DFT results

| compound | case | theory | remark | result |
|---|---|---|---|---|
| low quartz (SiO2) | interstitial potassium atom next to a zirconium-for-silicon substitution, charge +1, atom: Zr with 4 O at 1.93 to 1.96 Å, part of the defect | PBEsol ΔSCF on r²SCAN geometries | such values missed their lab check, which had only other elements | Zr 3d BE shift referenced to the zirconium-on-silicon defect with charge 0 0.99 eV |
| Hf0.5Zr0.5O2 (orthorhombic, (100) orientation) on SiO2 (amorphous) | Zr atom (bonded to 6 O at 2.07 to 2.59 Å; 2.0 Å from the defect's centre; 6.1 Å into the orthorhombic Hf0.5Zr0.5O2 from the interface) at an O vacancy (charge -2; 4.5 Å into the orthorhombic Hf0.5Zr0.5O2 from the interface) in a stack | PBEsol ΔSCF on HSE06 geometries | atoms' shifts narrowly missed their lab check; one small model of the interface; the alloy is an ordered stand-in | Zr 3d core-level binding-energy shift relative to the mean line inside the defect-free orthorhombic Hf0.5Zr0.5O2 -1.93 eV; initial-state ΔEB of Zr 3d relative to the mean line in orthorhombic Hf0.5Zr0.5O2 without the defect -1.02 eV; Zr 3d final-state shift relative to the mean line of the defect-free orthorhombic Hf0.5Zr0.5O2 interior -0.91 eV |
| wurtzite AlN | zirconium-for-aluminum substitution next to a carbon-for-nitrogen substitution, charge 0, atom: Zr with 1 C at 2.04 Å and 4 N at 2.07 to 2.92 Å, part of the defect | HSE06 ΔSCF on r²SCAN geometries | such values missed their lab check, which had only other elements | Zr 3d BE shift referenced to the zirconium-on-aluminum defect with charge +1 -1.47 eV |
| amorphous ZrO2 on amorphous Al2O3 | Zr atom (bonded to 6 O at 2.04 to 2.31 Å; 2.5 Å from the defect's centre; 4.1 Å into the amorphous ZrO2 from the interface) at an O vacancy (charge +2; 5.6 Å into the amorphous ZrO2 from the interface) in a stack | HSE06 ΔSCF | atoms' shifts narrowly missed their lab check; one small model of the interface; includes a wider rearrangement of the stack | ΔEB(Zr 3d) relative to the same atom in the defect-free system 0.19 eV |
| metal-insulator-metal stack of monoclinic (010) ZrO2 with (001) TiN electrodes and an additional oxygen dose of 5.5 × 10¹⁴ atoms/cm² | Zr atom (bonded to 6 O at 2.03 to 2.31 Å and 1 F at 2.14 Å; bonded to the added F; 3.3 Å into the monoclinic ZrO2(010) from the electrode's outer plane) at F on O's site (2.0 Å into the monoclinic ZrO2(010) from the electrode's outer plane) in a stack | PBEsol ΔSCF on r²SCAN geometries | atoms' shifts narrowly missed their lab check; one small model of the interface; a final state screened by an electron from the metal, up to 1 eV under the poorly screened one; the shift's zero is unsure by a few tenths of an eV | Zr 3d XPS chemical shift relative to the average binding energy 3–5.5 Å from the metal electrode in defect-free monoclinic ZrO2(010) 0.17 eV; frozen-orbital (initial-state) contribution to the Zr 3d BE shift relative to the mean line of defect-free monoclinic ZrO2(010) at 3–5.5 Å from the metal 0.44 eV; final-state binding-energy shift ΔE_final of Zr 3d w.r.t. the site average in pristine m-ZrO2(010) at a distance of 3 to 5.5 Å from the metal -0.27 eV |
| sapphire (Al2O3) | zirconium-for-aluminum substitution next to a germanium-for-aluminum substitution, charge 0, atom: Zr with 6 O at 2.05 to 2.14 Å and 1 Ge at 2.55 Å, part of the defect | PBEsol ΔSCF on r²SCAN geometries | such values missed their lab check, which had only other elements | Zr 3d BE shift referenced to the zirconium-on-aluminum defect with charge +1 -1.83 eV |